BaCdHg3Sr (R3m) was studied in PET-OMAD-S (machine-learned potential), where its average volume per atom equals 27.5 A^3/atom.
A sheet of In2Te5 (C2/m) (3 layers) was studied in rVV10, where its electron affinity (EA) equals 4.37 eV.
Within GGA-PBEsol, Ag2Ga6La4PdPt7 (I-42m) is found to have a ρ of 11.47 g/cm3, a mean nearest-neighbor separation of 2.655 Å, an average distance d_avg from Pd to the 4 nearest atoms of 2.510 Å and an average distance d_avg from Pt to the 4 nearest atoms of 2.595 Å.
Within PET-OMat-S (machine-learned potential), an Ag_Zn center in Au2CaGa2Zn2 (R-3m) (site fraction 1/8) is found to have a substitutional energy of -0.04 eV.